DFT-r2SCAN run on In5N2P2As (space group R3m), +1.6% (0001) biaxial strain finished: mean atomic volume = 22.4 Å^3/atom
DFT-PBEsol run on TaTi2Si3 (space group Pmmm) finished: density = 6.910 g/cm³, mean distance to the closest neighbouring atom = 2.710 Å, lattice parameter a = 2.773 Å, unit-cell edge length b = 3.768 Å, c lattice constant = 8.302 Å, average nearest-neighbor distance at the 12-coordinate Si site = 2.735 Å
DFT-r2SCAN run on Cu3VS2Te2 (space group Cmm2) finished: harmonic average of the effective mass of holes over crystal directions = 0.450 m_0
DFT (LDA) run on AlB2-type vanadium diboride, shear strain of +3% between the [0001] and [1-100] directions (remark: without LO-TO splitting) finished: top zone-centre optical mode = 956 1/cm
DFT-r2SCAN run on NbMo2CrO6 (space group R3) (remark: doubtful) finished: softest optical mode frequency at q = 0 (negative if unstable) = 103.9 1/cm
AM05 run on AlAuO2 (space group Pna2_1) (remark: doubtful: it relaxed to a cell whose proportions differ from the given one's by over 8%) finished: formation energy from the elements = -1.62 eV per atom
DFT-PBEsol run on PtPdSi4 (space group P4/mmm) finished: density = 7.208 g/cm³, mean distance to the closest neighbouring atom = 2.488 Å, lattice parameter a = 4.096 Å, c lattice constant = 5.683 Å, average nearest-neighbor distance at the 4-coordinate Si site = 2.493 Å
DFT-PBEsol run on scandium aluminate (ScAlO3) (space group R-3c) finished: softest optical mode frequency at q = 0 (negative if unstable) = -204.2 1/cm, direction-averaged optical dielectric constant = 4.603, isotropically averaged refractive index n(λ → ∞) = 2.145, double refraction (n_e − n_o) = -0.088
AM05 run on LaScCu2O4 (space group P-3m1) finished: calculated band-gap energy = 2.29 eV
DFT-HSE06 run on NaSeO4 (space group P-1) finished: Debye temperature from elastic constants = 289.8 K
DFT-PBEsol run on CaInFeF6 (space group P3m1) finished: maximum local spin moment = 3.947 μB
GFN1-xTB (tight binding) run on Ga6P4AsSb (space group P3m1) finished: elastic stiffness constant C44 = 11.56 GPa, ν (Hill average) = 0.351, empirical Vickers hardness estimate = 3.192 GPa, polycrystalline longitudinal elastic wave velocity v_l = 4.621 km/s, isotropic aggregate V_S = 2.214 km/s, Debye temperature from elastic constants = 258.0 K